CdF₂ (P4₂/mnm), (110) surface, 7.2-Å-thick slab
functional: r2SCAN+SOC
surface energy: 0.49 J m⁻²

CaMg5Ag2 (Immm), (100) surface, 5.4 Å film
functional: r²SCAN
surface energy: 0.77 J m⁻²

HfIn₆Zr₅ (Immm), (001) surface, 6.6-Å-thick slab
functional: MACE-MPA-0 (machine-learned potential)
surface energy: 1.21 J m⁻²

CMgTi₂ (P6₃/mmc), (112̄0) surface, 7.7-Å-thick slab
functional: vdW-DF3-opt2
remark: doubtful: it includes the strain energy of another functional's geometry
surface energy: 2.21 J m⁻²

Ge₅Y₂ (Pmmn), (100) surface, 9.7-Å-thick slab
functional: vdW-DF3-opt1
remark: doubtful: it includes the strain energy of another functional's geometry
surface energy: 1.18 J m⁻²

HfO₂ (Pmn2₁), (100) surface, 6.8-Å-thick slab
functional: HSE
surface energy: 1.65 J m⁻²

CsRbPdSe2 (Imm2), (010) surface, 19.0 Å film
functional: TM
remark: doubtful: it includes the strain energy of another functional's geometry
surface energy: 0.45 J m⁻²

CaMg₃Sr₂ (P4/mmm), (110) surface, 11.5-Å-thick slab
functional: HSE
remark: doubtful: it includes the strain energy of another functional's geometry
surface energy: 0.51 J m⁻²

IrRhIn2 (Fm-3m), (110) surface, 4.5 Å film
functional: r2SCAN+SOC
surface energy: 1.37 J m⁻²

Co₄Pd (R3̄m), (101̄1) surface, 6.6-Å-thick slab
functional: GGA-PBEsol
surface energy: 2.51 J m⁻²

Ruddlesden–Popper LaNaO₄Ti, (100) surface, 7.5-Å-thick slab
functional: GGA-PBEsol
surface energy: 0.87 J m⁻²

Ag₂Se₃Si (Cmc2₁), (100) surface, 12.0-Å-thick slab
functional: SevenNet-l3i5 (machine-learned potential)
surface energy: 0.06 J m⁻²

ordered In₀.₂Ga₀.₈Sb (Imm2), (100) surface, 8.8-Å-thick slab
functional: BEEF-vdW
remark: doubtful: it includes the strain energy of another functional's geometry
surface energy: 0.44 J m⁻²

Al₄PtSi (R3̄m), (101̄0) surface, 4.9-Å-thick slab
functional: HSE
remark: doubtful: it includes the strain energy of another functional's geometry
surface energy: 1.22 J m⁻²

NbRhAl2 (P4/mmm), (110) surface, 6.2 Å film
functional: PET-OMAD-S (machine-learned potential)
surface energy: 1.90 J m⁻²

Cl₆CsRe (R3̄), (112̄0) surface, 4.7-Å-thick slab
functional: GGA-PBEsol
surface energy: 0.05 J m⁻²

Rh₃Sn₄ (R3̄m), (101̄1) surface, 7.0-Å-thick slab
functional: GGA-PBEsol
surface energy: 0.97 J m⁻²

BaLi₂SiTe₄ (I4̄2m), (100) surface, 15.0-Å-thick slab
functional: DFT-LDA
remark: doubtful: it includes the strain energy of another functional's geometry
surface energy: 0.41 J m⁻²

Au₂PdSn₂ (C2/c), (001) surface, 9.8-Å-thick slab
functional: r²SCAN
surface energy: 0.77 J m⁻²

Au₂Ni (C2/m), (001) surface, 20.1-Å-thick slab
functional: HSE
remark: doubtful: it includes the strain energy of another functional's geometry
surface energy: 0.81 J m⁻²

Cu₂Li₂S₄Ti (I4̄2m), (001) surface, 16.8-Å-thick slab
functional: r²SCAN
surface energy: 0.44 J m⁻²

InPd4Sb3 (Imm2), (010) surface, 16.8 Å film
functional: HSE
remark: doubtful: it includes the strain energy of another functional's geometry
surface energy: 1.07 J m⁻²

hcp Au (P6₃/mmc), (112̄0) surface, 8.5-Å-thick slab
functional: GGA-PBEsol
remark: doubtful
surface energy: 1.10 J m⁻²
experimental value: Au (fcc, Fm-3m): mean surface energy = 1.4 J/m² (solid surface tension)

Rh₂Y₂Zn (Immm), (010) surface, 8.7-Å-thick slab
functional: DFT-LDA
remark: doubtful: it includes the strain energy of another functional's geometry
surface energy: 1.90 J m⁻²

BaGaHSn (P3m1), (112̄0) surface, 9.0-Å-thick slab
functional: r²SCAN
surface energy: 0.70 J m⁻²

AuLaS₂ (C2/m), (010) surface, 6.9-Å-thick slab
functional: r2SCAN+D3(BJ)
surface energy: 0.70 J m⁻²

Mn3Pt2Ni5 (Pmmm), (110) surface, 8.4 Å film
functional: MACE-MPA-0 (machine-learned potential)
surface energy: 1.63 J m⁻²

YRh2Bi2 (Pmmn), (010) surface, 7.1 Å film
functional: PET-MAD-S 1.6 (machine-learned potential)
surface energy: 0.79 J m⁻²

ordered ZnSe₀.₅Te₀.₅ (I4̄2d), (110) surface, 18.6-Å-thick slab
functional: WC
remark: doubtful: it includes the strain energy of another functional's geometry
surface energy: 0.42 J m⁻²

AgGeSc (P6̄2m), (101̄0) surface, 13.8-Å-thick slab
functional: DFT-LDA
remark: doubtful: it includes the strain energy of another functional's geometry
surface energy: 1.58 J m⁻²

CuHfSc (I4mm), (110) surface, 4.4-Å-thick slab
functional: BLYP
remark: doubtful: it includes the strain energy of another functional's geometry
surface energy: 1.24 J m⁻²

Ca3Ni4In4 (I-43m), (001) surface, 11.5 Å film
functional: DFT-LDA
remark: doubtful: it includes the strain energy of another functional's geometry
surface energy: 1.34 J m⁻²